Zr3AsTe3 (P63/m), (10-10) surface / PBEsol / surface energy: 0.69 J/m²